First-principles data

CsCl-type MgLa, biaxially strained by +0.5% in the (110) plane
functional: PBEsol
density of states within about 0.2 eV of the Fermi level: 1.056 states/eV per atom
mean Fermi velocity: 3.425 10⁵ m/s
energy relative to the unstrained cell: 0.455 meV/atom
mean in-plane stress, positive in tension: 0.400 GPa

orthorhombic ordered Cu3Al0.5Ga0.5 [Pmm2], P = 5 GPa
functional: PBEsol
density of states within about 0.2 eV of the Fermi level: 0.304 states/eV per atom

TiSn2Se6 [C2/m]
functional: LDA
density of states within about 0.2 eV of the Fermi level: 0.338 states/eV per atom

orthorhombic Zr4MoN5 [Immm]
functional: LDA (VWN)
density of states within about 0.2 eV of the Fermi level: 0.442 states/eV per atom

tetragonal TaTiO4 [I-4m2], -2% strain applied along the [100] axis
functional: revPBE
density of states within about 0.2 eV of the Fermi level: 0.584 states/eV per atom
spin polarisation near the Fermi level: 87.63 %
largest spin moment on one atom: 0.698 μB

TaC [P-62m]
functional: LDA
density of states within about 0.2 eV of the Fermi level: 0.622 states/eV per atom
shear modulus (Hill average): 67.78 GPa
Young's modulus (Hill average): 188.6 GPa
elastic constant C11: 311.2 GPa
elastic constant C12: 270.8 GPa
elastic constant C13: 233.7 GPa
experiment: TaC (Fm-3m): shear modulus 221 GPa, Young's modulus 560 GPa

tetragonal WNa2F4Cl2 [P4/mmm]
functional: PBEsol
density of states within about 0.2 eV of the Fermi level: 0.873 states/eV per atom

tetragonal HfCo2Si2 [I4/mmm], biaxially strained by +1.6% in the (001) plane
functional: PBE
density of states within about 0.2 eV of the Fermi level: 0.614 states/eV per atom
energy relative to the unstrained cell: 6.865 meV/atom
mean in-plane stress, positive in tension: 4.666 GPa

trigonal MoNbTa2P4 [P3m1], biaxially strained by +3% in the (0001) plane
functional: WC
density of states within about 0.2 eV of the Fermi level: 0.289 states/eV per atom
energy relative to the unstrained cell: 24.34 meV/atom
mean in-plane stress, positive in tension: 8.273 GPa

IrNi3Ge2Si2 [Pm]
functional: PBEsol
density of states within about 0.2 eV of the Fermi level: 0.278 states/eV per atom

hexagonal AlNiLa [P-62m]
functional: PBE
density of states within about 0.2 eV of the Fermi level: 0.742 states/eV per atom

trigonal TiTa2C3 [P-3m1], -2.4% strain applied along the [0001] axis
functional: PBE
density of states within about 0.2 eV of the Fermi level: 0.313 states/eV per atom
energy relative to the unstrained cell: 9.227 meV/atom
uniaxial stress, positive in tension: -11.16 GPa